Relaxed structures from a DFT study of the etch step *Al + *NH2 + HCl(g) → *Al-Cl + NH3(g) (HCl turning NH2 into NH3; once the site has reacted with 1 HCl) on AlN(10-10), with one F on each top Al and one H on each top N

They can include metastable forms, forms that only their symmetry keeps from distorting, and reference structures, such as a clean host or a free molecule. Many lattices were held, and may come from another functional. Learned potentials proposed many of the starting structures, and made any amorphous part.

A slab (48 Al, 1 Cl, 12 F, 13 H and 48 N atoms), relaxed in r2SCAN+rVV10 with the first 60 atoms held:
122
Lattice="10.556 0 0 -4.6852 8.7729 0 0 0 25" pbc="T T F"
F 1.662 0.183 6
F 4.399 1.645 6
F 7.137 3.107 6
F -0.681 4.57 6
F 2.057 6.031 6
F 4.794 7.494 6
H 8.136 1.237 6.637
H 0.318 2.699 6.636
H 3.056 4.161 6.636
H 5.794 5.623 6.637
H -2.025 7.085 6.637
H 0.713 8.548 6.637
Al 1.38 0.71 7.552
N 8.307 0.917 7.597
Al 4.118 2.172 7.552
N 0.489 2.379 7.597
Al 6.856 3.635 7.552
N 3.227 3.841 7.597
Al -0.963 5.097 7.552
N 5.964 5.304 7.597
Al 1.775 6.559 7.552
N -1.854 6.766 7.597
Al 4.513 8.021 7.552
N 0.884 8.228 7.597
Al 6.636 0.751 8.45
N 3.015 0.944 8.467
Al -1.182 2.213 8.45
N 5.753 2.406 8.467
Al 1.556 3.675 8.45
N -2.065 3.868 8.467
Al 4.294 5.137 8.45
N 0.672 5.33 8.467
Al -3.524 6.599 8.45
N 3.41 6.792 8.467
Al -0.787 8.061 8.45
N -4.408 8.254 8.467
N 6.924 0.213 10.236
N -0.894 1.675 10.236
N 1.843 3.137 10.236
N 4.581 4.599 10.236
N -3.237 6.062 10.236
N -0.499 7.524 10.236
Al 0 0 10.25
Al 2.738 1.462 10.25
Al 5.476 2.924 10.25
Al -2.342 4.386 10.25
Al 0.395 5.848 10.25
Al 3.133 7.311 10.25
Al 5.278 0.001 11.14
Al 8.015 1.463 11.14
Al 0.197 2.925 11.14
Al 2.935 4.387 11.14
Al 5.673 5.849 11.14
Al -2.145 7.311 11.14
N 1.646 0.213 11.15
N 4.383 1.675 11.15
N 7.121 3.137 11.151
N -0.697 4.6 11.15
N 2.041 6.062 11.15
N 4.779 7.524 11.15
Al 1.367 0.736 12.941
N 8.299 0.948 12.93
Al 4.106 2.195 12.942
N 0.474 2.402 12.927
Al 6.828 3.659 12.931
N 3.213 3.863 12.926
Al -0.976 5.116 12.933
N 5.944 5.338 12.931
Al 1.775 6.588 12.927
N -1.874 6.79 12.929
Al 4.505 8.047 12.939
N 0.866 8.256 12.922
Al 6.645 0.742 13.822
Al -1.16 2.189 13.847
N 5.746 2.417 13.848
Al 1.577 3.635 13.833
N 8.49 3.853 13.82
N 0.686 5.313 13.813
Al 7.034 6.589 13.831
N 3.417 6.797 13.825
Al -0.781 8.041 13.818
N 3.009 0.936 13.856
Al 4.293 5.111 13.851
N -4.407 8.276 13.877
N 6.925 0.213 15.577
Al 2.734 1.511 15.628
Al 5.415 2.953 15.646
N 1.823 3.13 15.609
Al 8.122 4.295 15.576
N 4.547 4.608 15.627
Al 0.521 5.875 15.563
N 7.307 6.001 15.583
Al 3.161 7.357 15.603
N -0.457 7.487 15.571
Al -0.04 0.082 15.651
N -0.901 1.761 15.665
N 4.398 1.599 16.464
N 7.094 3.076 16.514
N -0.821 4.807 16.492
Al 5.665 5.826 16.523
N 2.124 6.09 16.461
Al -1.791 6.635 16.499
N 4.82 7.523 16.478
Al 0.62 8.73 16.514
Al 8.006 1.421 16.575
N 1.546 0.428 16.66
Al 0.241 3.071 16.713
Al 2.86 4.343 16.72
H -2.746 8.457 17.25
H 1.168 1.002 17.438
H 4.25 1.948 17.421
H 1.863 6.435 17.394
H 4.613 7.811 17.443
H 6.916 3.442 17.458
H -0.808 4.857 17.522
F 1.324 4.108 17.807
F 7.878 0.64 18.049
F 3.767 3.759 18.027
F 0.733 8.074 18.042
F 6.113 5.387 18.067
F -2.018 7.07 18.082
Cl -0.342 2.146 18.613

A slab (48 Al, 2 Cl, 12 F, 14 H and 48 N atoms), relaxed in r2SCAN+rVV10 with the first 60 atoms held:
124
Lattice="10.556 0 0 -4.6852 8.7729 0 0 0 27.5" pbc="T T F"
F 1.662 0.183 6
F 4.399 1.645 6
F 7.137 3.107 6
F -0.681 4.57 6
F 2.057 6.031 6
F 4.794 7.494 6
H 8.136 1.237 6.637
H 0.318 2.699 6.636
H 3.056 4.161 6.636
H 5.794 5.623 6.637
H -2.025 7.085 6.637
H 0.713 8.548 6.637
Al 1.38 0.71 7.552
N 8.307 0.917 7.597
Al 4.118 2.172 7.552
N 0.489 2.379 7.597
Al 6.856 3.635 7.552
N 3.227 3.841 7.597
Al -0.963 5.097 7.552
N 5.964 5.304 7.597
Al 1.775 6.559 7.552
N -1.854 6.766 7.597
Al 4.513 8.021 7.552
N 0.884 8.228 7.597
Al 6.636 0.751 8.45
N 3.015 0.944 8.467
Al -1.182 2.213 8.45
N 5.753 2.406 8.467
Al 1.556 3.675 8.45
N -2.065 3.868 8.467
Al 4.294 5.137 8.45
N 0.672 5.33 8.467
Al -3.524 6.599 8.45
N 3.41 6.792 8.467
Al -0.787 8.061 8.45
N -4.408 8.254 8.467
N 6.924 0.213 10.236
N -0.894 1.675 10.236
N 1.843 3.137 10.236
N 4.581 4.599 10.236
N -3.237 6.062 10.236
N -0.499 7.524 10.236
Al 0 0 10.25
Al 2.738 1.462 10.25
Al 5.476 2.924 10.25
Al -2.342 4.386 10.25
Al 0.395 5.848 10.25
Al 3.133 7.311 10.25
Al 5.278 0.001 11.14
Al 8.015 1.463 11.14
Al 0.197 2.925 11.14
Al 2.935 4.387 11.14
Al 5.673 5.849 11.14
Al -2.145 7.311 11.14
N 1.646 0.213 11.15
N 4.383 1.675 11.15
N 7.121 3.137 11.151
N -0.697 4.6 11.15
N 2.041 6.062 11.15
N 4.779 7.524 11.15
Al 1.375 0.723 12.941
N 8.301 0.939 12.917
Al 4.109 2.197 12.924
N 0.483 2.409 12.941
Al 6.834 3.671 12.932
N 3.215 3.866 12.918
Al -0.976 5.132 12.942
Al 1.745 6.585 12.926
Al 4.508 8.03 12.932
N 0.862 8.258 12.908
N 5.966 5.35 12.955
N -1.884 6.793 12.962
Al 6.637 0.732 13.797
N 3.017 0.964 13.833
Al 9.371 2.206 13.793
N 5.755 2.406 13.818
Al 1.585 3.676 13.837
N 8.474 3.883 13.843
Al 4.302 5.118 13.809
N 0.674 5.324 13.83
N 3.397 6.786 13.81
N -4.395 8.229 13.844
Al -0.772 8.04 13.868
Al -3.489 6.558 13.958
Al 10.495 0.016 15.571
N 6.913 0.238 15.566
Al 2.778 1.543 15.587
N 9.657 1.677 15.565
Al 5.478 2.936 15.595
Al 8.184 4.373 15.637
N 4.569 4.562 15.556
Al 0.348 5.929 15.601
Al 3.048 7.349 15.56
N -0.449 7.559 15.592
N 1.89 3.178 15.669
N 7.233 5.982 15.858
H -2.423 8.253 16.224
N 1.622 0.277 16.396
Al 0.195 2.912 16.388
N -0.654 4.556 16.404
N 4.693 7.564 16.404
Al 8.023 1.408 16.49
N 4.408 1.665 16.486
N 7.131 3.058 16.47
N 2.026 6.048 16.472
Al 0.591 8.74 16.5
Al 3.005 4.456 16.62
Al 5.437 5.859 16.644
H 1.599 0.39 17.41
H -0.786 4.727 17.405
H 1.877 6.46 17.402
H 4.502 7.903 17.355
H 4.269 1.916 17.469
H 7.056 3.344 17.451
Al -2.671 6.35 17.646
F 4.226 5.197 17.862
F 0.3 2.343 18.032
F 1.139 8.357 18.04
F 8.405 0.953 18.051
F 6.24 6.44 18.211
F -2.327 4.869 18.391
H 1.371 2.784 18.591
Cl -1.652 7.791 18.812
Cl 2.594 3.427 18.867

A slab (48 Al, 2 Cl, 12 F, 14 H and 48 N atoms), relaxed in r2SCAN+rVV10 with the first 60 atoms held:
124
Lattice="10.556 0 0 -4.6852 8.7729 0 0 0 27.5" pbc="T T F"
F 1.662 0.183 6
F 4.399 1.645 6
F 7.137 3.107 6
F -0.681 4.57 6
F 2.057 6.031 6
F 4.794 7.494 6
H 8.136 1.237 6.637
H 0.318 2.699 6.636
H 3.056 4.161 6.636
H 5.794 5.623 6.637
H -2.025 7.085 6.637
H 0.713 8.548 6.637
Al 1.38 0.71 7.552
N 8.307 0.917 7.597
Al 4.118 2.172 7.552
N 0.489 2.379 7.597
Al 6.856 3.635 7.552
N 3.227 3.841 7.597
Al -0.963 5.097 7.552
N 5.964 5.304 7.597
Al 1.775 6.559 7.552
N -1.854 6.766 7.597
Al 4.513 8.021 7.552
N 0.884 8.228 7.597
Al 6.636 0.751 8.45
N 3.015 0.944 8.467
Al -1.182 2.213 8.45
N 5.753 2.406 8.467
Al 1.556 3.675 8.45
N -2.065 3.868 8.467
Al 4.294 5.137 8.45
N 0.672 5.33 8.467
Al -3.524 6.599 8.45
N 3.41 6.792 8.467
Al -0.787 8.061 8.45
N -4.408 8.254 8.467
N 6.924 0.213 10.236
N -0.894 1.675 10.236
N 1.843 3.137 10.236
N 4.581 4.599 10.236
N -3.237 6.062 10.236
N -0.499 7.524 10.236
Al 0 0 10.25
Al 2.738 1.462 10.25
Al 5.476 2.924 10.25
Al -2.342 4.386 10.25
Al 0.395 5.848 10.25
Al 3.133 7.311 10.25
Al 5.278 0.001 11.14
Al 8.015 1.463 11.14
Al 0.197 2.925 11.14
Al 2.935 4.387 11.14
Al 5.673 5.849 11.14
Al -2.145 7.311 11.14
N 1.646 0.213 11.15
N 4.383 1.675 11.15
N 7.121 3.137 11.151
N -0.697 4.6 11.15
N 2.041 6.062 11.15
N 4.779 7.524 11.15
Al 1.382 0.737 12.935
N 8.312 0.939 12.915
Al 4.101 2.191 12.938
N 0.485 2.41 12.929
Al 6.828 3.675 12.927
N 3.212 3.86 12.923
Al -0.968 5.139 12.943
Al 1.739 6.583 12.931
Al 4.487 8.017 12.912
N 0.86 8.262 12.907
N 5.958 5.354 12.958
N -1.879 6.799 12.962
Al 6.642 0.736 13.794
Al -1.18 2.231 13.773
N 5.753 2.409 13.809
N 8.476 3.887 13.827
Al 4.296 5.105 13.835
N 0.672 5.326 13.846
N 3.396 6.779 13.811
N -4.383 8.229 13.829
N 2.994 0.948 13.878
Al 1.581 3.671 13.852
Al -0.767 8.035 13.892
Al -3.474 6.545 13.956
Al 10.291 0.03 15.433
N 6.956 0.231 15.542
Al 2.784 1.546 15.636
N -0.882 1.711 15.557
Al 5.477 2.95 15.588
N 1.865 3.157 15.646
Al 8.179 4.35 15.622
N 4.569 4.577 15.596
Al 0.367 5.931 15.635
Al 3.031 7.317 15.568
N -0.401 7.572 15.602
N 7.25 5.978 15.807
N 7.133 3.033 16.44
N -0.694 4.6 16.434
N 4.696 7.577 16.378
Al 8.022 1.408 16.516
N 4.439 1.659 16.457
Al 0.2 2.955 16.467
N 2.052 6.023 16.514
Al 0.643 8.763 16.484
Al 5.499 5.902 16.642
Al 3.026 4.409 16.712
N 1.88 0.619 17.189
H 4.494 7.92 17.327
H 4.325 1.97 17.429
H 7.053 3.367 17.407
H 1.898 6.431 17.446
H 1.013 0.172 17.506
H -0.758 4.707 17.452
Al -2.554 6.287 17.556
H -2.071 8.758 17.554
H 1.91 1.44 17.835
F 8.453 0.86 18.027
F 4.501 5.374 17.953
F 1.253 8.506 18.024
F 0.125 2.444 18.052
F 6.48 6.929 18.075
F 7.863 4.774 18.3
Cl 2.813 3.354 18.626
Cl -1.145 7.264 18.79

A slab (48 Al, 2 Cl, 12 F, 14 H and 48 N atoms), relaxed in r2SCAN+rVV10 with the first 60 atoms held:
124
Lattice="10.556 0 0 -4.6852 8.7729 0 0 0 27.5" pbc="T T F"
F 1.662 0.183 6
F 4.399 1.645 6
F 7.137 3.107 6
F -0.681 4.57 6
F 2.057 6.031 6
F 4.794 7.494 6
H 8.136 1.237 6.637
H 0.318 2.699 6.636
H 3.056 4.161 6.636
H 5.794 5.623 6.637
H -2.025 7.085 6.637
H 0.713 8.548 6.637
Al 1.38 0.71 7.552
N 8.307 0.917 7.597
Al 4.118 2.172 7.552
N 0.489 2.379 7.597
Al 6.856 3.635 7.552
N 3.227 3.841 7.597
Al -0.963 5.097 7.552
N 5.964 5.304 7.597
Al 1.775 6.559 7.552
N -1.854 6.766 7.597
Al 4.513 8.021 7.552
N 0.884 8.228 7.597
Al 6.636 0.751 8.45
N 3.015 0.944 8.467
Al -1.182 2.213 8.45
N 5.753 2.406 8.467
Al 1.556 3.675 8.45
N -2.065 3.868 8.467
Al 4.294 5.137 8.45
N 0.672 5.33 8.467
Al -3.524 6.599 8.45
N 3.41 6.792 8.467
Al -0.787 8.061 8.45
N -4.408 8.254 8.467
N 6.924 0.213 10.236
N -0.894 1.675 10.236
N 1.843 3.137 10.236
N 4.581 4.599 10.236
N -3.237 6.062 10.236
N -0.499 7.524 10.236
Al 0 0 10.25
Al 2.738 1.462 10.25
Al 5.476 2.924 10.25
Al -2.342 4.386 10.25
Al 0.395 5.848 10.25
Al 3.133 7.311 10.25
Al 5.278 0.001 11.14
Al 8.015 1.463 11.14
Al 0.197 2.925 11.14
Al 2.935 4.387 11.14
Al 5.673 5.849 11.14
Al -2.145 7.311 11.14
N 1.646 0.213 11.15
N 4.383 1.675 11.15
N 7.121 3.137 11.151
N -0.697 4.6 11.15
N 2.041 6.062 11.15
N 4.779 7.524 11.15
N 8.291 0.944 12.928
N 0.478 2.412 12.933
Al 6.848 3.648 12.924
N 3.208 3.861 12.936
Al -0.965 5.132 12.934
N 5.952 5.319 12.917
Al 1.758 6.581 12.936
N -1.857 6.816 12.938
Al 4.478 8.041 12.906
N 0.865 8.259 12.938
Al 1.379 0.746 12.951
Al 4.099 2.183 12.964
Al -1.175 2.198 13.824
N 5.769 2.397 13.822
N -2.056 3.868 13.806
Al 4.31 5.106 13.816
N 0.675 5.331 13.849
Al 7.034 6.583 13.788
N 3.419 6.776 13.811
N 6.118 8.248 13.786
Al 6.658 0.719 13.858
N 2.991 0.979 13.932
Al 1.572 3.641 13.856
Al -0.777 8.092 13.864
Al 10.381 0.017 15.504
N 7.316 6.031 15.549
N 6.975 0.167 15.614
N -0.885 1.703 15.616
Al 5.517 2.938 15.591
Al 8.2 4.384 15.57
N 4.597 4.581 15.602
Al 0.405 5.94 15.608
Al 3.145 7.308 15.587
N 1.825 3.131 15.682
N -0.488 7.596 15.657
Al 2.738 1.503 15.837
F -3.1 8.748 16.025
N -0.725 4.692 16.437
N 2.079 6.031 16.422
N 4.831 7.452 16.44
N 4.466 1.68 16.467
Al 0.139 2.988 16.52
N 7.182 3.125 16.456
Al 2.964 4.389 16.527
Al 5.716 5.8 16.511
Al -2.071 7.114 16.464
Al 5.427 0.059 16.752
Al 7.941 1.391 16.755
H 4.424 2.055 17.421
H 6.943 3.492 17.387
H -0.827 4.873 17.443
H 1.907 6.316 17.395
H 4.668 7.834 17.383
F 6.522 1.06 17.899
F 8.97 0.822 17.992
N 2.279 1.213 18.003
F 6.084 5.24 18.036
F -2.519 7.187 18.052
F 0.247 2.856 18.178
H 1.328 0.981 18.288
H 2.865 0.489 18.423
H 2.473 2.082 18.504
Cl 3.32 4.139 18.624
Cl 0.354 7.605 18.56

A slab (48 Al, 2 Cl, 12 F, 14 H and 48 N atoms), relaxed in r2SCAN+rVV10 with the first 60 atoms held:
124
Lattice="10.556 0 0 -4.6852 8.7729 0 0 0 27.5" pbc="T T F"
F 1.662 0.183 6
F 4.399 1.645 6
F 7.137 3.107 6
F -0.681 4.57 6
F 2.057 6.031 6
F 4.794 7.494 6
H 8.136 1.237 6.637
H 0.318 2.699 6.636
H 3.056 4.161 6.636
H 5.794 5.623 6.637
H -2.025 7.085 6.637
H 0.713 8.548 6.637
Al 1.38 0.71 7.552
N 8.307 0.917 7.597
Al 4.118 2.172 7.552
N 0.489 2.379 7.597
Al 6.856 3.635 7.552
N 3.227 3.841 7.597
Al -0.963 5.097 7.552
N 5.964 5.304 7.597
Al 1.775 6.559 7.552
N -1.854 6.766 7.597
Al 4.513 8.021 7.552
N 0.884 8.228 7.597
Al 6.636 0.751 8.45
N 3.015 0.944 8.467
Al -1.182 2.213 8.45
N 5.753 2.406 8.467
Al 1.556 3.675 8.45
N -2.065 3.868 8.467
Al 4.294 5.137 8.45
N 0.672 5.33 8.467
Al -3.524 6.599 8.45
N 3.41 6.792 8.467
Al -0.787 8.061 8.45
N -4.408 8.254 8.467
N 6.924 0.213 10.236
N -0.894 1.675 10.236
N 1.843 3.137 10.236
N 4.581 4.599 10.236
N -3.237 6.062 10.236
N -0.499 7.524 10.236
Al 0 0 10.25
Al 2.738 1.462 10.25
Al 5.476 2.924 10.25
Al -2.342 4.386 10.25
Al 0.395 5.848 10.25
Al 3.133 7.311 10.25
Al 5.278 0.001 11.14
Al 8.015 1.463 11.14
Al 0.197 2.925 11.14
Al 2.935 4.387 11.14
Al 5.673 5.849 11.14
Al -2.145 7.311 11.14
N 1.646 0.213 11.15
N 4.383 1.675 11.15
N 7.121 3.137 11.151
N -0.697 4.6 11.15
N 2.041 6.062 11.15
N 4.779 7.524 11.15
Al 1.409 0.752 12.944
N 8.279 0.947 12.928
N 0.463 2.412 12.94
Al 6.831 3.651 12.932
N 3.214 3.875 12.94
Al -0.954 5.122 12.942
N 5.953 5.333 12.926
Al 1.757 6.564 12.945
N -1.848 6.79 12.941
Al 4.491 8.055 12.913
N 0.88 8.238 12.94
Al 4.075 2.165 12.951
Al 6.632 0.731 13.838
N 3.01 0.945 13.756
Al 9.359 2.212 13.797
N 5.741 2.408 13.843
N -2.075 3.885 13.834
Al 4.306 5.124 13.799
Al -3.507 6.597 13.782
N 3.424 6.797 13.827
Al -0.797 8.133 13.838
N 6.139 8.263 13.827
Al 1.616 3.565 13.887
N 0.69 5.29 13.886
Al 10.44 0.086 15.523
N 6.927 0.217 15.617
N 9.611 1.719 15.586
Al 5.394 2.917 15.601
Al 8.161 4.41 15.59
N 4.578 4.624 15.605
Al 0.381 5.928 15.619
N -3.247 6.093 15.581
Al 3.136 7.382 15.574
N -0.494 7.594 15.667
N 1.834 3.154 15.758
F 1.617 0.187 16.343
Al 0.103 2.967 16.429
Al 2.934 4.488 16.435
N 2.068 6.11 16.434
Al -2.115 7.26 16.434
N 7.083 3.168 16.459
N -0.738 4.64 16.518
Al 5.688 5.855 16.5
N 4.826 7.541 16.461
Al 5.36 0.053 16.723
Al 7.888 1.453 16.73
N 4.368 1.712 16.683
Al 2.518 1.858 17.054
H 6.867 3.519 17.399
H 1.894 6.393 17.406
H 4.667 7.879 17.417
H -0.894 4.935 17.488
H 4.727 2.047 17.587
F 0.789 2.172 17.832
F 6.509 1.021 17.912
F 8.94 1.201 18.052
F 5.899 5.329 18.073
F -2.469 7.107 18.063
Cl 3.106 3.921 18.55
Cl 0.4 7.567 18.601
N 2.675 0.909 18.844
H -2.373 8.722 18.843
H 3.627 0.812 19.197
H 2.142 1.441 19.526

A slab (48 Al, 2 Cl, 12 F, 14 H and 48 N atoms), relaxed in r2SCAN+rVV10 with the first 60 atoms held:
124
Lattice="10.556 0 0 -4.6852 8.7729 0 0 0 27.5" pbc="T T F"
F 1.662 0.183 6
F 4.399 1.645 6
F 7.137 3.107 6
F -0.681 4.57 6
F 2.057 6.031 6
F 4.794 7.494 6
H 8.136 1.237 6.637
H 0.318 2.699 6.636
H 3.056 4.161 6.636
H 5.794 5.623 6.637
H -2.025 7.085 6.637
H 0.713 8.548 6.637
Al 1.38 0.71 7.552
N 8.307 0.917 7.597
Al 4.118 2.172 7.552
N 0.489 2.379 7.597
Al 6.856 3.635 7.552
N 3.227 3.841 7.597
Al -0.963 5.097 7.552
N 5.964 5.304 7.597
Al 1.775 6.559 7.552
N -1.854 6.766 7.597
Al 4.513 8.021 7.552
N 0.884 8.228 7.597
Al 6.636 0.751 8.45
N 3.015 0.944 8.467
Al -1.182 2.213 8.45
N 5.753 2.406 8.467
Al 1.556 3.675 8.45
N -2.065 3.868 8.467
Al 4.294 5.137 8.45
N 0.672 5.33 8.467
Al -3.524 6.599 8.45
N 3.41 6.792 8.467
Al -0.787 8.061 8.45
N -4.408 8.254 8.467
N 6.924 0.213 10.236
N -0.894 1.675 10.236
N 1.843 3.137 10.236
N 4.581 4.599 10.236
N -3.237 6.062 10.236
N -0.499 7.524 10.236
Al 0 0 10.25
Al 2.738 1.462 10.25
Al 5.476 2.924 10.25
Al -2.342 4.386 10.25
Al 0.395 5.848 10.25
Al 3.133 7.311 10.25
Al 5.278 0.001 11.14
Al 8.015 1.463 11.14
Al 0.197 2.925 11.14
Al 2.935 4.387 11.14
Al 5.673 5.849 11.14
Al -2.145 7.311 11.14
N 1.646 0.213 11.15
N 4.383 1.675 11.15
N 7.121 3.137 11.151
N -0.697 4.6 11.15
N 2.041 6.062 11.15
N 4.779 7.524 11.15
Al 1.374 0.727 12.945
N 8.287 0.937 12.918
Al 4.111 2.18 12.942
N 0.476 2.403 12.922
Al 6.832 3.665 12.933
N 3.227 3.86 12.914
Al -0.98 5.127 12.931
N 5.959 5.348 12.94
Al 1.768 6.598 12.925
N -1.868 6.798 12.944
Al 4.503 8.039 12.938
N 0.849 8.254 12.945
Al 6.639 0.731 13.827
Al 9.368 2.199 13.797
N 5.753 2.407 13.837
Al 1.579 3.663 13.788
N 8.478 3.875 13.82
Al 4.306 5.119 13.822
N 0.686 5.332 13.795
N 3.408 6.794 13.836
N 3.016 0.928 13.869
Al -3.498 6.593 13.873
Al -0.786 8.015 13.9
N -4.407 8.259 13.851
Al 10.493 0.028 15.609
N 6.91 0.218 15.599
Al 2.744 1.527 15.624
N 9.628 1.689 15.572
Al 5.462 2.934 15.625
N 1.86 3.169 15.562
Al 8.178 4.385 15.605
N 4.589 4.589 15.59
Al 0.469 5.853 15.566
Al 3.118 7.344 15.623
N -3.216 6.087 15.67
N -0.495 7.453 15.705
Al 0.204 2.935 16.402
N -0.651 4.591 16.35
Al 8.003 1.455 16.504
N 4.405 1.631 16.489
N 7.122 3.116 16.47
Al 2.97 4.363 16.519
Al 5.67 5.827 16.533
N 2.092 6.019 16.469
N 4.784 7.501 16.459
N 1.459 0.525 16.594
Al 0.601 8.725 16.606
Al -1.86 6.715 16.893
H -2.742 8.651 17.236
H 1.105 1.122 17.369
H 4.206 1.968 17.441
H 6.987 3.452 17.433
H -0.778 4.679 17.368
H 1.913 6.37 17.419
H 4.67 7.763 17.449
F 0.357 2.587 18.034
F 3.164 3.728 18.043
F -2.238 5.482 18.033
F 1.332 8.237 18.036
F 8.333 1.084 18.099
F 5.67 5.275 18.098
Cl -1.458 8.058 18.598
H 9.518 0.449 19.361
Cl 5.697 8.308 19.657

A slab (48 Al, 2 Cl, 12 F, 14 H and 48 N atoms), relaxed in r2SCAN+rVV10 with the first 60 atoms held:
124
Lattice="10.556 0 0 -4.6852 8.7729 0 0 0 27.5" pbc="T T F"
F 1.662 0.183 6
F 4.399 1.645 6
F 7.137 3.107 6
F -0.681 4.57 6
F 2.057 6.031 6
F 4.794 7.494 6
H 8.136 1.237 6.637
H 0.318 2.699 6.636
H 3.056 4.161 6.636
H 5.794 5.623 6.637
H -2.025 7.085 6.637
H 0.713 8.548 6.637
Al 1.38 0.71 7.552
N 8.307 0.917 7.597
Al 4.118 2.172 7.552
N 0.489 2.379 7.597
Al 6.856 3.635 7.552
N 3.227 3.841 7.597
Al -0.963 5.097 7.552
N 5.964 5.304 7.597
Al 1.775 6.559 7.552
N -1.854 6.766 7.597
Al 4.513 8.021 7.552
N 0.884 8.228 7.597
Al 6.636 0.751 8.45
N 3.015 0.944 8.467
Al -1.182 2.213 8.45
N 5.753 2.406 8.467
Al 1.556 3.675 8.45
N -2.065 3.868 8.467
Al 4.294 5.137 8.45
N 0.672 5.33 8.467
Al -3.524 6.599 8.45
N 3.41 6.792 8.467
Al -0.787 8.061 8.45
N -4.408 8.254 8.467
N 6.924 0.213 10.236
N -0.894 1.675 10.236
N 1.843 3.137 10.236
N 4.581 4.599 10.236
N -3.237 6.062 10.236
N -0.499 7.524 10.236
Al 0 0 10.25
Al 2.738 1.462 10.25
Al 5.476 2.924 10.25
Al -2.342 4.386 10.25
Al 0.395 5.848 10.25
Al 3.133 7.311 10.25
Al 5.278 0.001 11.14
Al 8.015 1.463 11.14
Al 0.197 2.925 11.14
Al 2.935 4.387 11.14
Al 5.673 5.849 11.14
Al -2.145 7.311 11.14
N 1.646 0.213 11.15
N 4.383 1.675 11.15
N 7.121 3.137 11.151
N -0.697 4.6 11.15
N 2.041 6.062 11.15
N 4.779 7.524 11.15
Al 1.373 0.727 12.944
N 8.286 0.937 12.918
Al 4.112 2.18 12.943
N 0.476 2.404 12.922
Al 6.831 3.666 12.935
N 3.229 3.86 12.914
Al -0.983 5.127 12.933
N 5.958 5.347 12.94
Al 1.767 6.599 12.923
N -1.87 6.798 12.944
Al 4.504 8.04 12.937
N 0.847 8.255 12.946
Al 6.639 0.733 13.827
Al 9.366 2.203 13.794
N 5.752 2.409 13.844
Al 1.58 3.666 13.784
N 8.475 3.877 13.825
Al 4.309 5.117 13.824
N 0.686 5.334 13.792
N 3.41 6.792 13.833
N -4.406 8.259 13.849
N 3.016 0.929 13.868
Al -3.499 6.591 13.874
Al -0.79 8.014 13.9
Al 10.492 0.037 15.605
N 6.907 0.217 15.598
Al 2.743 1.529 15.62
N 9.63 1.696 15.564
Al 5.467 2.93 15.637
N 1.869 3.175 15.558
Al 8.175 4.375 15.619
N 4.593 4.588 15.598
Al 0.465 5.86 15.562
Al 3.12 7.348 15.615
N -3.225 6.078 15.668
N -0.509 7.452 15.708
N -0.644 4.591 16.341
Al 0.208 2.936 16.391
Al 8.017 1.436 16.52
N 4.399 1.629 16.496
N 7.127 3.098 16.493
Al 2.966 4.375 16.508
Al 5.666 5.835 16.539
N 2.09 6.029 16.462
N 4.786 7.509 16.456
N 1.455 0.536 16.591
Al 0.598 8.723 16.589
Al -1.873 6.692 16.9
H -2.736 8.655 17.22
H 1.111 1.135 17.369
H -0.758 4.671 17.361
H 1.909 6.381 17.412
H 4.611 7.818 17.422
H 4.212 1.941 17.459
H 6.998 3.443 17.454
F 8.433 0.925 18.046
F 0.401 2.621 18.024
F -2.261 5.415 17.998
F 1.258 8.222 18.042
F 3.149 3.785 18.061
F 5.641 5.33 18.118
Cl -1.575 8.002 18.626
H 2.552 3 19.737
Cl 2.426 2.163 20.703
